Within DFT-HSE06, an yttrium atom occupying a hafnium lattice site in hafnium zirconium oxide HfZrO4 (#7) (polar orthorhombic phase, Hf and Zr in alternate (001) planes, charge +1, spin 1, about C1 symmetry, nucleus: O with 2 Zr at 2.06 to 2.36 Å, 1 Hf at 2.17 Å and 1 O at 2.29 Å, 2.8 Å from the atom with the most spin) (remark: a lower, rearranged state exists; the defect's images may have set the spin's place) is found to have a smallest-magnitude principal value of the ¹⁷O hyperfine tensor of 7.78 MHz, an oxygen-17 hyperfine interaction tensor eigenvalue with the middle absolute value of 8.70 MHz, a largest-magnitude principal value of the ¹⁷O hyperfine tensor of -89.2 MHz and a core spin-polarisation contribution to A_iso(¹⁷O) of 28.0 MHz. Sn on Ga's site next to Zn on Ga's site in beta-Ga2O3 (C2/m) (charge +1, spin 1/2, on the Ga site with 4 O at a mean 1.84 Å and the Ga site with 6 O at a mean 2.00 Å, about Cs symmetry, nucleus: O with 1 Zn at 2.02 Å and 2 Ga at 2.05 Å, with the most spin) was studied in DFT-HSE06, where its smallest-magnitude principal value of the ¹⁷O hyperfine tensor equals 77.3 MHz, its oxygen-17 hyperfine interaction tensor eigenvalue with the middle absolute value equals 77.9 MHz, its largest-magnitude principal value of the ¹⁷O hyperfine tensor equals -309 MHz and its core spin-polarisation contribution to A_iso(¹⁷O) equals 110 MHz. Within DFT-HSE06, Ti on Hf's site next to Zr on Hf's site in monoclinic HfO2 (P21/c) (charge -2, spin 1, about C1 symmetry, nucleus: O with 3 Hf at 2.09 to 2.21 Å and 1 Ti at 2.26 Å, 2.26 Å from the atom with the most spin) is found to have a smallest-magnitude principal value of the ¹⁷O hyperfine tensor of -1.19 MHz, an oxygen-17 hyperfine interaction tensor eigenvalue with the middle absolute value of 1.89 MHz, a largest-magnitude principal value of the ¹⁷O hyperfine tensor of 3.16 MHz and a core spin-polarisation contribution to A_iso(¹⁷O) of 0.38 MHz. A technetium atom occupying a zirconium lattice site in monoclinic ZrO2 (#14) (charge -3, spin 1, about C1 symmetry, nucleus: O with 2 Zr at 2.02 to 2.04 Å and 1 Tc at 2.03 Å, 2.03 Å from the atom with the most spin) was studied in DFT-HSE06 (remark: this charge is never the stable one; the ground state is unsure), where its smallest-magnitude principal value of the ¹⁷O hyperfine tensor equals 2.02 MHz, its oxygen-17 hyperfine interaction tensor eigenvalue with the middle absolute value equals 4.21 MHz, its largest-magnitude principal value of the ¹⁷O hyperfine tensor equals -8.24 MHz and its core spin-polarisation contribution to A_iso(¹⁷O) equals 2.15 MHz.